formula	space group	system	theory	remark	overall reaction energy per atom removed [eV]
CuCl bulk	F-43m	etch reaction CuCl(s) + 2 SMe2(g) → CuCl(SMe2)2(g)	ωB97M-V//r²SCAN+rVV10	only r2SCAN+rVV10 has a lab check's verdict	0.10
MnCl₂ bulk	R-3m	etch reaction MnCl2(s) + 2 HI(g) → MnI2(g) + 2 HCl(g)	ωB97M-V//r²SCAN+rVV10	only r2SCAN+rVV10 has a lab check's verdict	2.20
ScF₃ bulk	Pm-3m	etch reaction ScF3(s) + 2 Hacnac(g) → ScF(acnac)2(g) + 2 HF(g) (acnac = 4-iminopent-2-en-2-olate)	RPBE//r²SCAN+rVV10	only r2SCAN+rVV10 has a lab check's verdict	2.37
LaCl₃ bulk	P63/m	etch reaction LaCl3(s) + CF3COOH(g) → LaCl2(CF3COO)(g) + HCl(g)	ωB97M-V//r²SCAN+rVV10	only r2SCAN+rVV10 has a lab check's verdict	3.50
hexacoordinate site on the (011̄2) face of GaF₃	-	reaction Ga* + 3 F* + HBr(g) → Ga vacancy + GaF2Br(g) + HF(g) at a top Ga atom (originally bonded to 6 F), 2.01 nm² supercell	rev-vdW-DF2//r²SCAN+rVV10	r2SCAN+rVV10 missed its lab check on which materials etch	3.07
NiF2(110)	-	reaction Ni* + 2 F* + PMe3(g) → Ni vacancy + NiF2(PMe3)(g) at a top Ni atom (originally bonded to 5 F), 1.20 nm² cell	ωB97M-V//r²SCAN+rVV10	not checked against measurements; a structure isn't fully relaxed; another spin state is close in energy	4.39
six-coordinate site of α-AlF₃(011̄2)	-	reaction Al* + 3 F* + 3 Ga(NMe2)3(g) → Al vacancy + Al(NMe2)3(g) + 3 GaF(NMe2)2(g) at a top Al atom (originally bonded to 6 F), 1.92 nm² supercell	RPBE//r²SCAN+rVV10	r2SCAN+rVV10 missed its lab check on which materials etch	3.98
fluorinated monoclinic HfO2(-111), with 18.3 F per nm²	-	reaction Hf* + 4 F* + 4 CH3OH(g) → Hf vacancy + Hf(OCH3)4(g) + 4 HF(g) at a top Hf atom (originally bonded to 6 F; already out on the surface, 6.3 Å from its lattice site), in a rebuilt form of the surface, 1.31 nm² cell	RPBE//r²SCAN+rVV10	r2SCAN+rVV10 missed its lab check on which materials etch; the surface has many rebuilt forms, and lower ones may exist; the surface is metastable, as it has a lower form	3.01
β-PbF₂(111) slab	-	reaction Pb* + 2 F* + SiI4(g) → Pb vacancy + PbFI(g) + SiFI3(g) at a top Pb atom (originally bonded to 7 F), 1.35 nm² supercell	r²SCAN+rVV10	this method missed its lab check on which materials etch; may include a rearrangement of the surface; the vacancy's form may be peculiar to r2SCAN+rVV10	1.62
MgO bulk	Fm-3m	etch reaction MgO(s) + 2 HCl(g) + PEt3(g) → MgCl2(PEt3)(g) + H2O(g)	HSE06-D3(BJ)//r²SCAN+rVV10	only r2SCAN+rVV10 has a lab check's verdict	0.29
PdCl₂ bulk	Pnnm	etch reaction PdCl2(s) + 2 PMe3(g) → PdCl2(PMe3)2(g)	RPBE//r²SCAN+rVV10	only r2SCAN+rVV10 has a lab check's verdict	-2.39
pristine (101) facet of anatase TiO₂	-	reaction Ti* + 4 Htfac(g) → Ti vacancy holding 4 H + Ti(tfac)4(g) (tfac = trifluoroacetylacetonate) at a top Ti atom (originally bonded to 5 O), 1.55 nm² supercell	r²SCAN+rVV10	this method missed its lab check on which materials etch	-1.18